Relaxed structures from a DFT study of interstitial H at the Sb core of the 30° Shockley partial in AlSb (F-43m)

They can include metastable forms and reference structures, such as a clean host or a free molecule. Learned potentials proposed many of the starting structures, and made any amorphous part.

The defect in the dipole's cell (Al288HSb288, charge -1), relaxed in r2SCAN:
577
Lattice="23.3494 -21.4254 1.0394 22.1577 21.4254 -0.9375 0 0 17.4789" pbc="T T T"
Sb 13.613 10.25 -0.401
Al 16.155 11.133 -0.264
Al 31.299 11.164 -0.334
Sb 18.729 6.683 -0.214
Sb 26.314 6.675 -0.18
Al 21.258 7.565 -0.177
Al 28.828 7.566 -0.24
Sb 21.233 10.24 -0.191
Sb 28.796 10.239 -0.244
Al 23.759 11.129 -0.186
Sb 16.183 13.814 -0.234
Al 18.723 14.699 -0.155
Al 26.287 14.701 -0.184
Al 18.792 4.007 -0.141
Al 26.386 4.002 -0.12
Sb 23.765 13.806 -0.147
Sb 18.789 17.374 -0.061
Sb 26.327 17.377 -0.098
Al 16.463 0.448 0.028
Al 24.003 0.437 0.039
Al 21.328 18.281 -0.032
Sb 13.974 -0.47 0.09
Al 14.101 -3.139 0.279
Al 29.269 -3.117 0.252
Sb 31.912 -7.563 0.421
Sb 11.617 -4.067 0.431
Sb 34.463 -3.91 0.415
Al 11.649 -6.727 0.463
Al 34.444 -6.614 0.523
Sb 9.134 -7.604 0.637
H 10.042 -0.597 0.747
Al 6.686 -3.139 0.768
Al 37.024 -3.065 0.911
Sb 6.837 -0.451 0.93
Al 4.354 0.465 1.022
Sb 44.876 -0.464 1.185
Al 42.385 0.449 1.242
Sb 4.626 3.135 1.319
Sb 37.19 -0.405 1.369
Al 7.197 3.996 1.393
Sb 7.246 6.681 1.498
Al 37.578 4.08 1.616
Sb 37.621 6.741 1.654
Al 9.796 7.541 1.697
Sb 12.429 3.079 1.835
Sb 35.07 3.261 1.808
Al 32.587 7.631 1.801
Sb 32.567 10.292 1.826
Al 12.345 11.171 1.76
Sb 14.909 6.682 1.868
Sb 30.096 6.685 1.936
Sb 17.431 10.247 1.934
Al 14.959 4.003 1.952
Al 30.159 4.009 2.002
Sb 22.526 6.671 2.015
Al 17.446 7.568 1.958
Al 25.047 7.558 2.005
Sb 25.013 10.231 1.995
Al 19.965 11.132 1.991
Al 27.531 11.117 1.951
Sb 19.983 13.809 2.031
Sb 27.519 13.786 1.989
Al 22.513 14.703 2.048
Sb 32.739 -0.453 2.116
Sb 20.073 3.114 2.064
Sb 27.654 3.11 2.067
Al 22.595 3.998 2.078
Sb 22.571 17.379 2.142
Al 25.1 18.288 2.113
Sb 25.304 -0.458 2.217
Al 20.21 0.443 2.225
Al 27.813 0.437 2.179
Sb 17.695 -0.445 2.256
Al 12.792 0.455 2.285
Sb 20.398 -18.297 2.397
Al 22.92 -17.392 2.363
Sb 22.993 -14.715 2.443
Al 22.991 -6.688 2.446
Sb 22.93 -4.015 2.371
Al 17.857 -3.117 2.388
Al 25.451 -3.129 2.378
Sb 10.388 -0.649 2.426
Al 17.973 -13.803 2.504
Al 25.521 -13.823 2.457
Sb 17.978 -11.133 2.528
Sb 25.548 -11.146 2.484
Al 28.082 -10.264 2.532
Al 20.495 -10.247 2.482
Sb 20.472 -7.574 2.46
Sb 28.074 -7.585 2.499
Al 15.409 -6.691 2.534
Sb 15.354 -4.018 2.472
Sb 30.564 -4.012 2.478
Al 33.09 -3.077 2.53
Al 30.606 -6.69 2.58
Al 35.051 0.721 2.616
Sb 33.168 -11.184 2.689
Al 12.925 -10.246 2.65
Sb 12.895 -7.573 2.661
Sb 35.715 -7.556 2.74
Al 10.392 -3.298 2.685
Al 7.871 -6.755 2.847
Sb 7.874 -4.097 2.927
Al 38.265 -6.7 2.98
Sb 38.323 -4.021 3.071
Al 40.886 -3.144 3.172
Sb 3.122 -0.453 3.216
Al 8.077 0.476 3.164
Al 0.617 0.454 3.291
Sb 41.142 -0.475 3.406
Al 38.647 0.398 3.508
Sb 8.476 3.108 3.603
Sb 38.802 3.098 3.749
Al 36.363 7.627 3.849
Sb 11.071 6.616 3.921
Al 11.067 3.909 3.956
Al 33.868 4.185 4.002
Sb 33.828 6.825 3.992
Al 13.606 7.551 4.029
Sb 13.611 10.248 3.971
Al 31.309 11.143 4.037
Al 28.833 7.57 4.127
Sb 28.797 10.241 4.126
Al 16.151 11.137 4.108
Sb 16.175 13.821 4.139
Sb 16.255 3.111 4.176
Sb 31.426 3.11 4.173
Al 18.788 4.001 4.232
Al 26.385 3.999 4.246
Sb 18.724 6.676 4.158
Sb 26.319 6.673 4.187
Al 21.254 7.561 4.193
Sb 21.231 10.237 4.178
Al 23.757 11.127 4.184
Sb 23.765 13.803 4.224
Al 18.716 14.701 4.219
Al 26.287 14.697 4.193
Al 31.521 0.413 4.326
Sb 23.874 3.108 4.271
Sb 18.776 17.378 4.319
Sb 26.333 17.375 4.279
Al 21.316 18.283 4.339
Sb 21.523 -0.453 4.399
Sb 29.023 -0.46 4.407
Al 16.421 0.446 4.441
Al 24.03 0.437 4.386
Sb 24.172 -18.292 4.538
Al 21.653 -3.123 4.542
Al 19.145 -17.4 4.598
Al 26.712 -17.393 4.551
Sb 26.785 -14.714 4.642
Al 21.734 -13.824 4.635
Sb 24.262 -7.581 4.639
Al 19.203 -6.687 4.641
Sb 19.142 -4.015 4.568
Sb 26.733 -4.025 4.585
Al 29.257 -3.123 4.628
Sb 13.904 -0.466 4.567
Sb 19.215 -14.72 4.671
Al 29.328 -13.833 4.713
Sb 21.753 -11.146 4.662
Sb 29.361 -11.147 4.731
Al 24.277 -10.257 4.664
Al 16.717 -10.248 4.719
Sb 16.691 -7.579 4.701
Al 26.79 -6.7 4.67
Al 14.099 -3.14 4.667
Sb 14.205 -11.139 4.803
Al 31.902 -10.256 4.849
Sb 31.916 -7.56 4.79
Sb 34.48 -3.908 4.779
Al 11.638 -6.714 4.879
Al 34.45 -6.614 4.889
Sb 11.606 -4.035 4.92
Sb 9.133 -7.618 5.015
Al 6.699 -3.158 5.159
Al 35.107 0.722 5.231
Al 37.062 -3.099 5.258
Sb 6.897 -0.475 5.352
Al 4.396 0.459 5.413
Sb 44.836 -0.459 5.556
Al 42.333 0.448 5.636
Sb 37.417 -0.472 5.716
Sb 4.628 3.132 5.695
Al 7.185 4.014 5.782
Al 37.603 4.083 5.948
Sb 7.244 6.694 5.871
Sb 37.628 6.744 6.009
Sb 35.113 3.238 6.13
Al 9.795 7.546 6.071
Al 12.343 11.174 6.13
Sb 12.394 3.039 6.223
Sb 14.896 6.66 6.242
Al 32.58 7.631 6.206
Sb 32.567 10.288 6.214
Al 14.94 3.973 6.33
Al 30.148 4.009 6.339
Sb 30.089 6.685 6.306
Al 17.436 7.555 6.328
Sb 17.425 10.236 6.301
Al 27.532 11.114 6.324
Sb 20.084 3.115 6.431
Sb 27.645 3.108 6.436
Al 22.604 4 6.447
Sb 22.53 6.673 6.383
Al 25.051 7.558 6.372
Sb 25.014 10.23 6.365
Al 19.961 11.123 6.36
Sb 19.98 13.8 6.397
Sb 27.519 13.784 6.366
Al 22.509 14.697 6.417
Sb 32.956 -0.392 6.471
Sb 22.564 17.373 6.505
Al 25.089 18.285 6.484
Sb 17.772 -0.458 6.588
Sb 25.274 -0.463 6.597
Al 20.267 0.446 6.571
Al 27.772 0.435 6.575
Al 22.913 -17.392 6.734
Sb 22.926 -4.017 6.739
Al 25.446 -3.133 6.748
Sb 20.386 -18.296 6.77
Sb 22.989 -14.715 6.813
Al 25.519 -13.82 6.827
Al 20.495 -10.247 6.849
Sb 20.47 -7.575 6.828
Al 22.989 -6.69 6.815
Sb 15.385 -4.041 6.83
Sb 30.589 -3.99 6.843
Al 17.883 -3.13 6.75
Al 12.65 0.413 6.801
Al 17.979 -13.802 6.867
Sb 17.98 -11.133 6.895
Sb 25.549 -11.142 6.853
Al 28.085 -10.258 6.906
Sb 28.083 -7.576 6.87
Al 15.43 -6.713 6.896
Al 30.617 -6.674 6.948
Al 33.12 -3.041 6.888
Al 12.941 -10.301 7.006
Sb 12.934 -7.647 7.003
Sb 33.167 -11.181 7.06
Sb 35.71 -7.554 7.113
Al 7.873 -6.761 7.226
Al 10.377 -3.268 7.202
Sb 7.866 -4.102 7.329
Al 38.257 -6.696 7.36
Sb 38.303 -4.014 7.466
Al 40.863 -3.132 7.55
Sb 3.099 -0.455 7.565
Al 0.609 0.459 7.634
Al 8.005 0.469 7.63
Sb 41.048 -0.454 7.811
Sb 10.38 -0.666 7.866
Al 38.545 0.478 7.958
Sb 8.458 3.107 7.981
Sb 38.781 3.153 8.132
Al 36.369 7.598 8.219
Al 11.055 3.916 8.336
Al 33.865 4.056 8.346
Sb 11.065 6.619 8.293
Sb 13.61 10.247 8.339
Sb 33.853 6.726 8.352
Al 13.603 7.551 8.4
Al 31.297 11.145 8.411
Sb 16.278 3.11 8.541
Sb 31.388 3.133 8.532
Sb 18.731 6.683 8.526
Al 28.827 7.558 8.5
Sb 21.231 10.239 8.548
Sb 28.793 10.229 8.498
Al 16.152 11.129 8.476
Sb 16.179 13.811 8.504
Al 31.602 0.471 8.614
Sb 23.876 3.107 8.643
Al 18.801 4.009 8.597
Al 26.388 3.999 8.618
Sb 26.313 6.671 8.559
Al 21.26 7.564 8.562
Al 23.756 11.126 8.554
Sb 23.758 13.801 8.595
Al 18.718 14.697 8.583
Al 26.278 14.695 8.565
Sb 29.094 -0.452 8.743
Sb 18.78 17.373 8.676
Sb 26.305 17.369 8.653
Al 21.316 18.281 8.704
Sb 21.516 -0.454 8.78
Al 24.018 0.435 8.769
Al 16.571 0.451 8.776
Sb 24.169 -18.289 8.907
Al 26.708 -17.389 8.925
Sb 19.148 -4.021 8.942
Al 21.656 -3.125 8.914
Sb 14.115 -0.495 8.861
Al 19.142 -17.391 8.973
Sb 19.211 -14.713 9.043
Sb 26.783 -14.711 9.01
Al 21.731 -13.82 9.005
Sb 21.753 -11.142 9.033
Al 24.278 -10.253 9.034
Sb 24.264 -7.577 9.008
Al 19.205 -6.693 9.014
Al 26.793 -6.693 9.039
Sb 26.74 -4.017 8.952
Al 14.142 -3.177 9.029
Al 29.268 -3.118 8.991
Al 29.327 -13.839 9.094
Sb 29.36 -11.152 9.105
Al 16.714 -10.262 9.091
Sb 16.694 -7.592 9.076
Sb 14.205 -11.166 9.18
Al 31.899 -10.257 9.22
Sb 31.911 -7.56 9.162
Al 11.69 -6.868 9.229
Sb 11.711 -4.241 9.246
Sb 34.463 -3.908 9.154
Al 34.443 -6.612 9.262
Sb 9.138 -7.627 9.388
Al 6.654 -3.137 9.536
Al 37.024 -3.063 9.649
Sb 6.718 -0.453 9.758
Al 4.261 0.477 9.807
Sb 44.856 -0.462 9.903
Al 42.37 0.451 9.97
Sb 37.193 -0.403 10.105
Sb 4.608 3.139 10.074
Al 7.187 3.986 10.176
Sb 7.241 6.674 10.252
Al 37.578 4.08 10.357
Sb 37.62 6.741 10.397
Al 9.79 7.543 10.447
Sb 35.07 3.26 10.548
Al 32.586 7.618 10.542
Al 12.342 11.171 10.5
Sb 12.442 3.064 10.571
Sb 14.912 6.678 10.607
Sb 32.571 10.275 10.568
Al 14.969 3.998 10.691
Al 30.158 4.003 10.742
Sb 30.094 6.678 10.677
Al 17.447 7.567 10.697
Al 25.051 7.561 10.744
Sb 17.429 10.245 10.674
Sb 25.017 10.233 10.735
Al 19.962 11.129 10.731
Al 27.535 11.12 10.691
Sb 27.528 13.79 10.73
Sb 10.446 -0.686 10.849
Sb 20.086 3.117 10.801
Sb 27.652 3.107 10.808
Al 22.604 4.003 10.816
Sb 22.531 6.675 10.754
Sb 19.975 13.806 10.77
Al 22.502 14.698 10.789
Sb 32.739 -0.452 10.858
Al 27.811 0.435 10.92
Sb 22.547 17.373 10.881
Al 25.068 18.283 10.858
Sb 17.787 -0.456 10.988
Sb 25.302 -0.459 10.959
Al 12.841 0.434 10.997
Al 20.274 0.448 10.961
Sb 20.391 -18.294 11.136
Al 22.912 -17.387 11.103
Sb 22.93 -4.014 11.112
Al 17.893 -3.129 11.125
Al 25.451 -3.129 11.118
Sb 22.988 -14.711 11.182
Al 17.973 -13.805 11.244
Al 25.517 -13.82 11.197
Sb 25.545 -11.143 11.223
Al 20.494 -10.248 11.222
Sb 20.472 -7.575 11.202
Sb 28.072 -7.584 11.242
Al 22.991 -6.688 11.186
Sb 15.401 -4.046 11.212
Sb 30.563 -4.011 11.218
Sb 17.977 -11.134 11.27
Al 28.079 -10.263 11.278
Al 15.436 -6.718 11.27
Al 30.604 -6.689 11.321
Al 33.089 -3.076 11.27
Sb 33.165 -11.183 11.43
Al 12.95 -10.324 11.392
Sb 12.951 -7.677 11.405
Al 10.426 -3.312 11.391
Al 35.053 0.72 11.356
Sb 35.714 -7.556 11.479
Al 7.881 -6.741 11.591
Al 38.263 -6.7 11.719
Sb 7.891 -4.08 11.672
Sb 38.32 -4.021 11.81
Al 40.883 -3.143 11.911
Al 8.169 0.391 11.904
Sb 3.016 -0.459 11.961
Al 0.542 0.463 12.03
Sb 41.141 -0.474 12.144
Al 38.647 0.399 12.247
Sb 8.513 3.047 12.341
Sb 38.798 3.1 12.492
Al 36.367 7.616 12.603
Al 11.088 3.9 12.7
Al 33.868 4.182 12.744
Sb 11.076 6.609 12.655
Sb 33.829 6.821 12.735
Sb 13.612 10.249 12.709
Al 13.608 7.553 12.766
Al 16.151 11.138 12.847
Al 31.309 11.141 12.774
Sb 16.275 3.115 12.911
Sb 31.425 3.109 12.915
Sb 18.732 6.682 12.896
Sb 26.319 6.673 12.927
Al 21.26 7.565 12.932
Al 28.833 7.569 12.867
Sb 21.233 10.239 12.917
Sb 28.798 10.239 12.865
Al 23.758 11.128 12.923
Sb 16.172 13.822 12.879
Al 26.283 14.7 12.927
Sb 23.875 3.109 13.013
Al 18.8 4.008 12.967
Al 26.386 3.999 12.986
Sb 23.763 13.803 12.961
Al 18.713 14.701 12.959
Sb 26.324 17.373 13.007
Sb 29.02 -0.46 13.15
Al 16.501 0.448 13.139
Al 24.036 0.438 13.136
Al 31.519 0.412 13.068
Sb 18.769 17.377 13.06
Al 21.306 18.283 13.084
Sb 14.024 -0.471 13.228
Sb 21.531 -0.451 13.16
Sb 24.155 -18.287 13.281
Al 19.141 -17.398 13.34
Al 26.697 -17.384 13.301
Sb 19.15 -4.015 13.321
Sb 26.73 -4.023 13.327
Al 21.659 -3.122 13.288
Sb 19.212 -14.718 13.414
Sb 26.778 -14.707 13.383
Al 21.73 -13.822 13.376
Sb 21.75 -11.144 13.405
Al 24.274 -10.255 13.405
Sb 24.258 -7.579 13.382
Al 19.207 -6.687 13.388
Al 26.787 -6.697 13.411
Al 14.119 -3.148 13.378
Al 29.255 -3.122 13.369
Al 29.326 -13.84 13.466
Sb 29.361 -11.152 13.475
Al 16.719 -10.251 13.467
Sb 16.697 -7.582 13.455
Sb 31.915 -7.56 13.53
Sb 34.48 -3.908 13.519
Sb 14.213 -11.154 13.571
Al 31.9 -10.257 13.591
Al 11.673 -6.782 13.577
Al 34.449 -6.614 13.629
Sb 11.662 -4.133 13.58
Sb 9.145 -7.623 13.748
Al 6.678 -3.127 13.888
Al 37.063 -3.099 13.999
Sb 6.778 -0.447 14.049
Al 35.111 0.72 13.973
Al 4.307 0.47 14.124
Sb 44.814 -0.46 14.314
Al 42.317 0.448 14.385
Sb 4.623 3.133 14.429
Sb 37.422 -0.473 14.458
Al 7.209 3.96 14.519
Sb 7.251 6.655 14.608
Al 37.603 4.083 14.696
Sb 37.629 6.744 14.765
Al 9.796 7.536 14.806
Sb 12.44 3.053 14.944
Sb 35.113 3.237 14.873
Al 32.581 7.636 14.947
Al 12.342 11.171 14.869
Sb 10.289 -0.615 14.965
Sb 14.911 6.677 14.975
Sb 30.089 6.687 15.047
Sb 17.431 10.245 15.04
Sb 32.567 10.293 14.954
Al 14.958 3.995 15.06
Al 30.148 4.012 15.08
Sb 22.532 6.675 15.123
Al 17.446 7.567 15.065
Al 25.052 7.561 15.112
Sb 25.018 10.235 15.103
Al 19.965 11.129 15.099
Al 27.536 11.124 15.06
Sb 19.983 13.804 15.137
Sb 27.529 13.795 15.095
Sb 32.957 -0.392 15.211
Sb 20.083 3.118 15.173
Sb 27.645 3.11 15.178
Al 22.603 4.001 15.188
Al 22.511 14.7 15.155
Sb 22.567 17.375 15.244
Al 25.093 18.285 15.215
Sb 25.271 -0.461 15.349
Sb 17.752 -0.449 15.348
Al 20.252 0.448 15.326
Al 27.77 0.437 15.32
Al 12.665 0.393 15.36
Sb 20.38 -18.297 15.512
Al 22.904 -17.389 15.477
Sb 22.924 -4.015 15.488
Al 17.873 -3.121 15.494
Al 25.444 -3.131 15.493
Sb 22.986 -14.712 15.554
Al 17.978 -13.8 15.613
Al 25.515 -13.818 15.569
Sb 17.978 -11.13 15.644
Sb 25.548 -11.14 15.593
Al 28.083 -10.256 15.645
Al 20.494 -10.245 15.595
Sb 20.468 -7.573 15.578
Sb 28.083 -7.575 15.609
Al 15.422 -6.696 15.639
Al 22.988 -6.688 15.56
Sb 15.373 -4.024 15.574
Sb 30.589 -3.989 15.583
Al 33.12 -3.042 15.628
Al 30.617 -6.673 15.688
Al 10.379 -3.137 15.722
Sb 33.167 -11.188 15.797
Al 12.937 -10.28 15.762
Sb 12.924 -7.622 15.763
Sb 35.71 -7.556 15.852
Al 7.882 -6.73 15.948
Sb 7.898 -4.072 16.029
Al 38.257 -6.697 16.101
Sb 38.303 -4.015 16.208
Al 8.2 0.4 16.234
Al 40.863 -3.134 16.295
Sb 3.09 -0.457 16.311
Al 0.605 0.458 16.386
Sb 41.05 -0.457 16.566
Al 38.546 0.475 16.705
Sb 8.499 3.059 16.716
Sb 38.783 3.149 16.875
Al 11.072 3.91 17.047
Sb 11.076 6.616 17.026
Al 36.364 7.617 16.968
Al 33.866 4.061 17.087
Sb 33.853 6.732 17.093
Al 13.608 7.555 17.133
Sb 16.267 3.116 17.28
Sb 31.39 3.136 17.272
Al 31.604 0.473 17.353
Sb 23.873 3.109 17.385
Sb 21.494 -0.451 17.537
Sb 29.097 -0.45 17.483
Sb 24.171 -18.289 17.643
Al 19.143 -17.393 17.717
Al 26.711 -17.388 17.657
Sb 26.785 -14.711 17.748
Al 21.732 -13.82 17.748
Sb 24.266 -7.577 17.749
Sb 19.131 -4.011 17.691
Sb 26.742 -4.016 17.693
Al 21.644 -3.122 17.659
Sb 19.213 -14.714 17.785
Al 29.332 -13.843 17.818
Sb 29.362 -11.155 17.838
Sb 21.755 -11.143 17.774
Al 24.279 -10.253 17.775
Al 16.708 -10.247 17.836
Sb 16.68 -7.575 17.824
Al 19.194 -6.684 17.759
Al 26.794 -6.692 17.778
Sb 14.195 -11.14 17.938
Al 31.901 -10.26 17.957
